When Mn1 Na2 O6 Te1 (space group P-31c) is calculated with hybrid DFT (HSE06), the calculated Eg (direct) is 4.41 eV and the calculated band-gap energy (incl. SOC) is 4.39 eV.

When the (01-14) surface plane of Ca3 O4 Zr4 (space group P-3m1) is calculated with DFT (r2SCAN), the work function Φ is 2.29 eV.

We ran r2SCAN+rVV10 on PoO(TeO3) (space group Pca21) and found that its crystallographic density Dx is 7.39 g/cc, its energy relative to competing phases is 20 meV per atom and its cohesion energy is 3.85 eV per atom.

When the (0 1 0) surface plane of Mg4 Nb1 Rh4 Sc1 (space group Cmmm) (sites: 2) is calculated with the study of adsorption in the RPA (on RPBE's orbitals and structures), the ΔE_RPA(top − best non-top site) for CO is 0.16 eV.

When the (01-12) surface plane of Re5 W1 Zr3 (space group R-3) is calculated with DFT (r2SCAN), the work function Φ is 4.29 eV.

We ran r2SCAN+U on the (0 0 1) surface plane of Co2 F2 O3 Se1 (space group Pnma) and found that its surface energy γ is 0.53 J/m².

When the (100) surface of Ag23CuS8Br8 (space group Cm) is calculated with DFT (r2SCAN), the surface energy γ is 0.22 J/m².

We ran DFT (r2SCAN) on the neutral selenium vacancy in Ca1 Hf1 Lu2 Se6 (space group C2) (Se-rich growth conditions) and found that its defect formation energy is 3.77 eV.

We ran DFT (r2SCAN) on Ac1 Al21 Na2 Ni1 O35 (space group P-1) and found that its B0 is 173 GPa.

We ran DFT-PBEsol on Cs1 Ir2 La2 Si7 (space group Cmcm) and found that its formation energy is -0.72 eV per atom.

We ran DFT (r2SCAN) on Al3 Rh2 Ru2 Ti2 (space group I4/mmm) and found that its formation energy is -0.89 eV per atom.

We ran r2SCAN+rVV10 on Ge1 Sc8 Te12 (space group P-3m1) and found that its shear modulus μ is 27 GPa and its E is 65 GPa.